{"formula": "free-standing HfO2 slab (parent phase: non-polar orthorhombic Pbcn, orientation: (100), cation layers: 2)", "case": "indices based on a 4.9 × 5.7 × 5.2 Å unit cell, bare surfaces", "xc": "r²SCAN+rVV10", "remark": "not checked against measurements; the film left that phase as it relaxed, and what it became depends on the search", "mean bond length in cation layer 1 (counted from the surface, mean of both faces) [Å]": 2.037}
{"formula": "a free-standing (112) film of 8 cation layers cut from tetragonal (P42/nmc) ZrO2", "case": "indexed on a 3.6 × 3.6 × 5.2 Å cell, at +1.5% biaxial strain, bare", "xc": "r²SCAN+rVV10", "remark": "not checked against measurements; it may have no barrier to the lower form; only metastable", "mean bond length in cation layer 1 (counted from the surface, mean of both faces) [Å]": 2.048, "mean bond length in cation layer 2 (counted from the surface, mean of both faces) [Å]": 2.111, "mean bond length in cation layer 3 (counted from the surface, mean of both faces) [Å]": 2.167, "mean bond length in cation layer 4 (counted from the surface, mean of both faces) [Å]": 2.153}
{"formula": "substrate-free Hf0.5Zr0.5O2 film with a thickness of 8 cation layers, cut parallel to the (100) plane of the polar Pca21 crystal", "case": "polarization along c, alternating Hf and Zr planes, 2 O per 26 Å² cell on each surface replaced by 2 F each", "xc": "r²SCAN+rVV10", "remark": "not checked against measurements", "mean bond length in cation layer 1 (counted from the polarization's positive face) [Å]": 2.090, "mean bond length in cation layer 2 (counted from the polarization's positive face) [Å]": 2.142, "mean bond length in cation layer 3 (counted from the polarization's positive face) [Å]": 2.140, "mean bond length in cation layer 4 (counted from the polarization's positive face) [Å]": 2.140, "mean bond length in cation layer 5 (counted from the polarization's positive face) [Å]": 2.140, "mean bond length in cation layer 6 (counted from the polarization's positive face) [Å]": 2.140}